Calculated properties

With MGGAC, we obtain for ordered ZrIr<sub>2</sub>Sn<sub>0.5</sub>Si<sub>0.5</sub> [Amm2] (SL with (m, n) = (1, 1)) a N(E) within ~0.4 eV of E<sub>F</sub> of 0.524 states/eV per atom.

Calculations on Cu3Ag3In2 [R-3m] (1 + 1 superlattice) with DFT-LDA yield a N(E) within ~0.4 eV of E<sub>F</sub> of 0.309 states/eV per atom.

Calculations on ordered Ba<sub>0.25</sub>Sr<sub>0.5</sub>Ca<sub>0.25</sub>Ir [Pm] (SL with (m, n) = (2, 2)) with r2SCAN meta-GGA yield a density ρ of 8.366 g cm⁻³, an average nearest-neighbor distance of 2.718 Å, an a of 5.662 Å, a unit-cell parameter b of 4.553 Å, a unit-cell parameter c of 17.27 Å and a lattice parameter β (conventional cell) of 90.11 degrees.

Calculations on scheelite-type BaMoO4 [I41/a] with HSE12s yield a calculated VBM–CBM gap of 5.74 eV. When BaMoO4 (I41/a) is measured, the optical gap is 4.47 eV (scheelite, powder, ball-milled 30 min at 850 rpm, crystallite size 27 nm, UV-Vis absorption).